Computed values

Within r2SCAN, SnTc2Pa in Fm-3m, no. 225 is found to have a density of 12.20 g/cm³, a cohesive energy of 5.78 eV/atom and a states at Fermi level of 0.71 per eV per atom. Within PBE+U, BaNiO2 in Cmcm is found to have a density of 5.85 g/cm³. Within r2SCAN, V2NiN2 in I4/mmm, no. 139 (spin-restricted) is found to have a density of 6.67 g/cm³, a cohesive energy of 5.60 eV/atom and a states at Fermi level of 0.70 per eV per atom. HfZrAuZn in P4/nmm was studied in r2SCAN, where its density equals 11.47 g/cm³, its cohesive energy equals 4.58 eV/atom and its states at Fermi level equals 0.519 per eV per atom.